1. Al2Ga2N2PSb (Amm2): HSE06 theoretical energy band gap 0.00 eV